amorphous Ga-Zn oxide (Ga:Zn = 2:1), O atom (bonded to 2 Ga and 1 Zn at 1.83 to 2.00 Å), defect-free, quenched sample 4 / r2SCAN with semicore states (remark: such values missed their lab check; a learned potential made the glass) / quadrupole coupling C_Q of ¹⁷O 5.57 MHz
amorphous Ga-Zn-O with Ga:Zn = 1:1, O atom (bonded to 2 Ga and 2 Zn; 3.23 Å from the defect) at interstitial H (charge -1; as H on metal; nearest metals Zn at 1.6 Å, Zn at 2.2 Å, Zn at 2.4 Å, Zn at 2.8 Å and Ga at 2.8 Å) / LAK on r2SCAN geometries (remark: such values missed their lab check; a learned potential made the glass; usually not the lowest form at this charge; includes a lasting rearrangement of the glass) / quadrupole coupling C_Q of ¹⁷O -1.91 MHz
amorphous In-Ga-Zn-O (In:Ga:Zn = 2:1:3), O atom (bonded to 4 Zn; 3.61 Å from the defect) at an O vacancy (charge +2; the missing O was bonded to 2 Ga and 1 Zn; nearest metals Ga at 1.4 Å, Zn at 2.2 Å, Ga at 2.5 Å, Zn at 2.7 Å and Zn at 2.8 Å) / DFT (r2SCAN) (remark: such values missed their lab check; a learned potential made the glass; includes a lasting rearrangement of the glass) / quadrupole coupling C_Q of ¹⁷O -2.73 MHz / field-gradient asymmetry η 0.86
amorphous Ga-Zn-O with Ga:Zn = 1:5, O atom (bonded to 1 Ga and 3 Zn; 3.25 Å from the defect) at interstitial H (charge +1; as a hydroxyl; nearest metals Ga at 2.4 Å, Zn at 2.4 Å, Zn at 2.5 Å, Ga at 2.6 Å and Zn at 2.7 Å) / LAK on r2SCAN geometries (remark: such values missed their lab check; a learned potential made the glass) / quadrupole coupling C_Q of ¹⁷O -2.74 MHz
amorphous In-Ga-Zn-O (In:Ga:Zn = 1:3:6), O atom (bonded to 2 Ga and 1 Zn; 3.69 Å from the defect) at an O vacancy holding two H (charge +2; as one H on metal and a hydroxyl; the missing O was bonded to 4 Zn; nearest metals Zn at 1.8 Å, Zn at 2.1 Å, Zn at 2.7 Å, Zn at 2.9 Å and Ga at 3.5 Å) / LAK on r2SCAN geometries (remark: such values missed their lab check; a learned potential made the glass) / quadrupole coupling C_Q of ¹⁷O 4.79 MHz
amorphous In-Ga-O with In:Ga = 1:1, O atom (bonded to 3 Ga at 1.83 to 2.00 Å), defect-free, quenched sample 5 / r2SCAN with semicore states (remark: such values missed their lab check; a learned potential made the glass) / quadrupole coupling C_Q of ¹⁷O 5.24 MHz
InGaZnO4 with an amorphous structure, O atom (bonded to 3 In and 1 Zn; 2.78 Å from the defect) at an O vacancy with one H 3.4 Å away (charge -1; as H on metal; the missing O was bonded to 3 In and 1 Ga; the metals nearest to the vacant site are Ga at 1.5 Å, Zn at 1.9 Å, Ga at 2.2 Å, Zn at 3.2 Å and Ga at 3.3 Å) / LAK on r2SCAN geometries (remark: such values missed their lab check; a learned potential made the glass; metals trap two of the electrons, and in HSE06 such forms are almost never as stable as charge +1) / quadrupole coupling C_Q of ¹⁷O 1.26 MHz
amorphous In-Zn oxide (In:Zn = 2:1), O atom (bonded to 3 In; 3.39 Å from the defect) at an O vacancy holding one H (charge +1; as H on metal; the missing O was bonded to 4 In; nearest metals In at 1.9 Å, In at 2.4 Å, In at 2.4 Å, In at 2.8 Å and Zn at 3.5 Å) / DFT (r2SCAN) (remark: such values missed their lab check; a learned potential made the glass) / quadrupole coupling C_Q of ¹⁷O 5.42 MHz / field-gradient asymmetry η 0.41
amorphous In-Ga-Zn oxide (In:Ga:Zn = 4:1:1), O atom (bonded to 2 In and 1 Ga; 2.63 Å from the defect) at an O vacancy holding two H (charge +2; as one H on metal and a hydroxyl; the missing O was bonded to 3 In; nearest metals In at 2.1 Å, In at 2.1 Å, In at 2.2 Å, In at 3.0 Å and In at 3.5 Å) / DFT (r2SCAN) (remark: such values missed their lab check; a learned potential made the glass; the structure isn't a minimum in HSE06) / quadrupole coupling C_Q of ¹⁷O 6.11 MHz / field-gradient asymmetry η 0.49
amorphous In-Ga-O with In:Ga = 1:5, O atom (bonded to 1 In and 2 Ga; 3.68 Å from the defect) at an O vacancy (charge 0; the missing O was bonded to 3 Ga; nearest metals Ga at 1.5 Å, Ga at 2.0 Å, Ga at 2.1 Å, In at 3.5 Å and Ga at 3.7 Å) / LAK on r2SCAN geometries (remark: such values missed their lab check; a learned potential made the glass) / quadrupole coupling C_Q of ¹⁷O 4.97 MHz
amorphous In-Ga-O with In:Ga = 1:2, O atom (bonded to 3 Ga; 3.00 Å from the defect) at interstitial H (charge -1; as H on metal; nearest metals Ga at 1.5 Å, Ga at 1.9 Å, Ga at 2.8 Å, In at 3.0 Å and Ga at 3.1 Å) / LAK on r2SCAN geometries (remark: such values missed their lab check; a learned potential made the glass; usually not the lowest form at this charge) / quadrupole coupling C_Q of ¹⁷O 3.75 MHz
amorphous In-Ga-Zn-O (In:Ga:Zn = 3:2:1), O atom (bonded to 2 Ga and 1 Zn at 1.86 to 1.93 Å), defect-free, quenched sample 7 / r2SCAN with semicore states (remark: such values missed their lab check; a learned potential made the glass) / quadrupole coupling C_Q of ¹⁷O 4.96 MHz